crystal	symmetry	system	method	result
Cd3HgSeTe3	R3m	-	r²SCAN+D3(BJ)	calculated minimum vertical band gap 0.484 eV
RhYLiP	F-43m	-	GGA-PBEsol	calculated band gap Eg 0.79 eV
Zn3Hg2Se4Te	R3m	under biaxial strain of +0.5% in the (0001) plane	r²SCAN	lowest zone-center optical phonon frequency (negative if imaginary) 17.14 cm^-1
MnCo	Pmma	-	r²SCAN	maximum first-shell bond length around cobalt 2.463 Å